DFT results

Within r²SCAN with spin–orbit coupling, conduction-band electrons in foordite (Nb2O6Sn) is found to have a Seebeck coefficient at 600 K and a carrier concentration of 1e+18 cm⁻³ of -764 uV/K, a Seebeck coefficient at 600 K and a carrier concentration of 1e+19 cm⁻³ of -566 uV/K, a Seebeck coefficient at 600 K and a carrier concentration of 1e+20 cm⁻³ of -368 uV/K and a Seebeck coefficient at 600 K and a carrier concentration of 1e+21 cm⁻³ of -173 uV/K.
wolframite-type MnMoO4 (600 K) was studied in r²SCAN+U, where its median heat-carrier speed in the most thermally conductive direction equals 2.3 km/s and its τ_median of heat carriers along the axis of largest κ equals 1.4 ps.